β-AgAlO2 / r²SCAN / density 5.44 g/cm^3 / decomposition energy (negative if stable) 83 meV atom⁻¹ / crystal binding energy relative to isolated atoms 5.14 eV/atom
PrPdP (P63/mmc) / r²SCAN / density 7.49 g/cm^3 / decomposition energy (negative if stable) -60 meV atom⁻¹ / DOS at the Fermi level 0.29 per eV per atom
TlBaScBr6 (P-1, No. 2) / r²SCAN+rVV10 / density 4.98 g/cm^3 / decomposition energy (negative if stable) -6 meV atom⁻¹ / crystal binding energy relative to isolated atoms 3.91 eV/atom
Nb2MoAsTe3 (P2_1/m, No. 11) / r²SCAN+rVV10 / density 7.50 g/cm^3 / decomposition energy (negative if stable) 67 meV atom⁻¹ / crystal binding energy relative to isolated atoms 4.78 eV/atom / DOS at the Fermi level 0.47 per eV per atom
ScOF (Pmn2_1, No. 31) / r²SCAN / density 3.52 g/cm^3 / decomposition energy (negative if stable) 67 meV atom⁻¹ / crystal binding energy relative to isolated atoms 6.59 eV/atom
CsNaThTe3 (Cmcm, No. 63) / r²SCAN / density 5.28 g/cm^3 / decomposition energy (negative if stable) 49 meV atom⁻¹ / crystal binding energy relative to isolated atoms 3.80 eV/atom
Dy4Ge3Se3S9 (R3c, No. 161) / r²SCAN / density 5.49 g/cm^3 / decomposition energy (negative if stable) 42 meV atom⁻¹
rhombohedral perovskite CsGeI3 / r²SCAN / density 4.37 g/cm^3 / crystal binding energy relative to isolated atoms 2.60 eV/atom
NaPaXe2Br6 (Fm-3m, No. 225) / r²SCAN+rVV10 / density 4.46 g/cm^3 / crystal binding energy relative to isolated atoms 3.01 eV/atom
LiMgF3 (R3c) / r²SCAN / density 2.97 g/cm^3 / decomposition energy (negative if stable) 13 meV atom⁻¹ / crystal binding energy relative to isolated atoms 4.74 eV/atom
NdTc4Si2 (Cmmm, No. 65) / r²SCAN / density 8.36 g/cm^3 / DOS at the Fermi level 0.818 per eV per atom
monoclinic AlNbO4 / r²SCAN / density 4.33 g/cm^3 / decomposition energy (negative if stable) -27 meV atom⁻¹ / crystal binding energy relative to isolated atoms 6.66 eV/atom